Calculated properties

| formula | space group | system | method | remark | result |
|---|---|---|---|---|---|
| tetragonal WRuN | P4/nmm | neutral vacancy on the N sublattice (V_N), 24 atoms/cell | r²SCAN | - | average outward breathing displacement of the defect's nearest neighbours -0.001 Å; greatest distance moved by any host atom 0.097 Å |
| monoclinic Mg2Zn2SiGeS8 | C2/m | - | GGA-PBEsol | - | formation enthalpy -0.72 eV atom⁻¹ |
| (10-10) trigonal Ti2NbCN2 surface | P-3m1 | 5.3-Å-thick slab | GGA-PBE | - | surface energy per unit area 2.55 J/m^2 |
| (010) orthorhombic Na2SeO4 surface | Fddd | 12.9-Å-thick slab | vdW-DF-cx | - | valence band maximum below the vacuum level 6.81 eV |
| (110) orthorhombic CoNi3B2 surface | Fmm2 | 7.3-Å-thick slab | GGA-PBEsol | doubtful: it includes the strain energy of another functional's geometry | surface energy per unit area 3.09 J/m^2 |
| m-HfO2 | - | neutral native O interstitial (O_i), 24 atoms/cell | GGA-PBEsol | - | greatest distance moved by any host atom 0.738 Å |
| rhombohedral NaLi3Nb4O12 | R3 | - | SevenNet-l3i5 (machine-learned potential) | - | compression modulus 94 GPa |
| ordered GeAs0.5P0.5 | - | isolated sheet | HSE | - | CBM depth below vacuum 3.61 eV |